- gas-phase protolysis MoO2(acac)2 + HCl → MoO2(acac)Cl + Hacac, Hacac: acetylacetone (enol), acac: acetylacetonate: transition-state theory with Eckart tunneling on PW6B95-D3(BJ)//ωB97X-D3(BJ) (remark: the same calculation in ωB97M-V missed its lab check on rates) log10 k_HPL at 100 °C (k in cm³/molecule/s) -18.1, log10 k_HPL at 200 °C (k in cm³/molecule/s) -17.1, log10 k_HPL at 300 °C (k in cm³/molecule/s) -16.4, log10 k_HPL at 400 °C (k in cm³/molecule/s) -15.8
- H in the Cu (fcc) Σ27 (115)[1-10] symmetric tilt grain boundary, interstitial, 3.01 solute atoms per nm²: r2SCAN (remark: may depend on the cell's size) shortest hydrogen-copper distance 1.84 angstrom, net atomic charge of the H solute from Bader analysis -0.30 e, GB expansion along the plane normal, referenced to the clean GB 0.07 angstrom